LiNbO3-type ZnGeO3 (R3c), neutral V(O) center, under oxygen-rich conditions by r2SCAN => defect formation enthalpy ΔHf 4.61 eV
Cu3Mo2O9 (Pnma), neutral Cu vacancy, site 4a at 0 0 0, Cu-rich by r2SCAN => defect formation enthalpy ΔHf 2.99 eV
Ba2BiFeSe5 (Pnma), neutral V(Bi) center, under bismuth-rich conditions by r2SCAN+rVV10 => defect formation enthalpy ΔHf 2.51 eV
ZrNiH3 (Cmcm), neutral V(H) center, Wyckoff site 8f, x = 0, y = 0.31, z = 0.5, H-rich chemical potential by r2SCAN => defect formation enthalpy ΔHf 0.60 eV
Ba2ZnOsO6 (Fm-3m), neutral V(O) center, under oxygen-rich conditions by r2SCAN => defect formation enthalpy ΔHf 3.16 eV
ZrNb3O6 (R-3), neutral V(Zr) center, under zirconium-rich conditions by r2SCAN => defect formation enthalpy ΔHf 8.07 eV
V5Mo4Mn (P4/mmm), neutral Vac(V) center, 2g site at (0, 0, 0.4), under V-rich conditions by r2SCAN => defect formation enthalpy ΔHf 3.25 eV
Ni2GaO4 (Fd-3m), neutral V(O) center, under oxygen-rich conditions by r2SCAN+U => defect formation enthalpy ΔHf 2.49 eV
LaYPd2Ga2 (P-3m1), neutral V(La) center, under lanthanum-rich conditions by r2SCAN => defect formation enthalpy ΔHf 3.07 eV
beta-IrSn4, neutral V(Sn) center, under tin-rich conditions by r2SCAN => defect formation enthalpy ΔHf 1.61 eV
ScNi2Si2 (I4/mmm), neutral V(Ni) center, under nickel-rich conditions by r2SCAN => defect formation enthalpy ΔHf 1.47 eV
Ti3SnO7 (P21/m), neutral Sn vacancy, Sn-rich by r2SCAN (remark: Another defect let the crystal relax to a form that is 3 meV per atom lower, so the crystal is unstable at 0 K) => defect formation enthalpy ΔHf 2.01 eV